compound, space group, system, theory, result, measured
Cu1 In1 Te4 Tl4, "I222, orthorhombic", -, r²SCAN+rVV10, ρ_calc 7.46 g/cm3; energy relative to the most stable decomposition products 79 meV/atom; cohesion energy 2.90 eV atom⁻¹, -
Cs2 Pd1 Se4, "C2/m, monoclinic", -, r²SCAN+rVV10, ρ_calc 4.97 g/cm3; energy relative to the most stable decomposition products -1 meV/atom; cohesion energy 3.26 eV atom⁻¹, -
As1 Au1 Sr1, "P6_3/mmc, hexagonal", -, r²SCAN+rVV10, ρ_calc 8.18 g/cm3; energy relative to the most stable decomposition products -122 meV/atom; cohesion energy 3.99 eV atom⁻¹; Fermi-level density of states 0.03 per eV per atom, -
F6 Ni1 W1, "R-3, rhombohedral", -, r²SCAN+U, ρ_calc 5.78 g/cm3; energy relative to the most stable decomposition products -48 meV/atom, -
NaAg2BaTe4, I4mm, -, r²SCAN+rVV10, ρ_calc 6.34 g/cm3; energy relative to the most stable decomposition products 6 meV/atom; cohesion energy 3.26 eV atom⁻¹; Fermi-level density of states 0.21 per eV per atom, -
Cr4 Fe1 Ga1 Si2, "I4/mcm, tetragonal", -, DFT (PBEsol), ρ_calc 6.92 g/cm3; Fermi-level density of states 0.80 per eV per atom, -
Co2 O5 Sr2, "Amm2, orthorhombic", -, r²SCAN+U, ρ_calc 5.21 g/cm3; energy relative to the most stable decomposition products 25 meV/atom, -
Nb9 Os3 Ru4, "Pm-3m, cubic", -, DFT (PBE), ρ_calc 11.55 g/cm3; cohesion energy 7.39 eV atom⁻¹; Fermi-level density of states 0.98 per eV per atom, -
F6 Mg1 Na1 Sc1, "R3, rhombohedral", -, r²SCAN+U, ρ_calc 2.88 g/cm3, -
F6 Mn1 Po1, "Fm-3m, cubic", -, PBE+U, ρ_calc 3.93 g/cm3, -
Cs1 Hg1 Se3 Y1, "Cmcm, orthorhombic", -, DFT (PBE), ρ_calc 5.57 g/cm3; energy relative to the most stable decomposition products -6 meV/atom; cohesion energy 3.41 eV atom⁻¹, "density = 5.954 g/cm³ (orthorhombic, single crystal, 153 K, calculated from X-ray cell)"
Al2 Ca1 H1 Ni1, "Pmn2_1, orthorhombic", spin-paired calculation, r2SCAN meta-GGA, ρ_calc 3.19 g/cm3; cohesion energy 3.68 eV atom⁻¹; Fermi-level density of states 0.26 per eV per atom, -
potassium diiodoaurate(I), "I-42m, tetragonal", -, r²SCAN+rVV10, ρ_calc 5.37 g/cm3; cohesion energy 2.75 eV atom⁻¹, -
Er3 Li3 Sb4, "I-43d, cubic", -, r2SCAN meta-GGA, ρ_calc 7.40 g/cm3, -
NaCdIr2O6, C2/m, -, r2SCAN meta-GGA, ρ_calc 7.13 g/cm3; cohesion energy 4.31 eV atom⁻¹; Fermi-level density of states 0.29 per eV per atom, -
BaFe2O4, P-31m, -, r²SCAN+U, ρ_calc 4.68 g/cm3; energy relative to the most stable decomposition products 7 meV/atom, "BaFe2O4 (hexagonal, P63/mmc): density = 4.78 g/cm³ (298 K, X-ray)"
Fe1 Mn2 Ni1 Se4, "I-4, tetragonal", -, r2SCAN meta-GGA, ρ_calc 4.95 g/cm3; energy relative to the most stable decomposition products 68 meV/atom; cohesion energy 3.82 eV atom⁻¹; Fermi-level density of states 0.44 per eV per atom, -
As1 Mn1 Ti1, "P-62m, hexagonal", -, r2SCAN meta-GGA, ρ_calc 6.70 g/cm3; energy relative to the most stable decomposition products 25 meV/atom; cohesion energy 4.33 eV atom⁻¹; Fermi-level density of states 0.52 per eV per atom, -
Li5CoNi2Si4, P-3m1, -, r2SCAN meta-GGA, ρ_calc 3.75 g/cm3; energy relative to the most stable decomposition products 124 meV/atom; cohesion energy 3.66 eV atom⁻¹; Fermi-level density of states 0.29 per eV per atom, -
F6 Fe1 Ti1, "R-3, rhombohedral", -, r²SCAN+rVV10, ρ_calc 3.62 g/cm3; energy relative to the most stable decomposition products -57 meV/atom; cohesion energy 5.13 eV atom⁻¹, -
IrSi3, P63mc, -, r2SCAN meta-GGA, ρ_calc 7.66 g/cm3; energy relative to the most stable decomposition products 657 meV/atom; cohesion energy 5.07 eV atom⁻¹; Fermi-level density of states 0.48 per eV per atom, density = 8.64 g/cm³ (hexagonal)
Rb2SnOSe2, C2/m, -, r²SCAN+rVV10, ρ_calc 4.04 g/cm3; energy relative to the most stable decomposition products 99 meV/atom; cohesion energy 3.53 eV atom⁻¹, -
As1 Pd1 Sc1, "P-62m, hexagonal", -, r2SCAN meta-GGA, ρ_calc 7.30 g/cm3; cohesion energy 4.87 eV atom⁻¹; Fermi-level density of states 0.134 per eV per atom, -
Be3 Mn4 Ni3 Si2, "P-6m2, hexagonal", -, r2SCAN meta-GGA, ρ_calc 5.85 g/cm3; cohesion energy 4.26 eV atom⁻¹; Fermi-level density of states 0.33 per eV per atom, -
Al1 F2 H1 O1, "Pnma, orthorhombic", -, DFT (PBE), ρ_calc 2.78 g/cm3; energy relative to the most stable decomposition products 24 meV/atom; cohesion energy 4.90 eV atom⁻¹, -
C2 Cr1 Li1 N4, "C2/c, monoclinic", -, DFT (PBE), ρ_calc 2.78 g/cm3; energy relative to the most stable decomposition products 70 meV/atom; cohesion energy 5.59 eV atom⁻¹, -
Ba1 Mn3 O4, "C2/m, monoclinic", -, r²SCAN+U, ρ_calc 4.84 g/cm3, -
Cu1 O1 Tl1, "I4/mmm, tetragonal", -, r2SCAN meta-GGA, ρ_calc 8.35 g/cm3; energy relative to the most stable decomposition products 39 meV/atom; cohesion energy 3.50 eV atom⁻¹, -
B2 Ca1 S4, "I-4, tetragonal", -, r²SCAN+rVV10, ρ_calc 2.56 g/cm3; energy relative to the most stable decomposition products 63 meV/atom; cohesion energy 4.89 eV atom⁻¹, -
Al1 In3 N4, "Pmn2_1, orthorhombic", -, r2SCAN meta-GGA, ρ_calc 6.30 g/cm3; energy relative to the most stable decomposition products 16 meV/atom; cohesion energy 4.21 eV atom⁻¹, -
Ca3 Fe1 O5, "Immm, orthorhombic", -, r²SCAN+U, ρ_calc 3.77 g/cm3; energy relative to the most stable decomposition products 90 meV/atom; Fermi-level density of states 0.19 per eV per atom, -
Al1 Be2 H2 O10 Sc1 Si2, "Pc, monoclinic", spin-paired calculation, r²SCAN+rVV10, ρ_calc 3.12 g/cm3; cohesion energy 6.14 eV atom⁻¹, -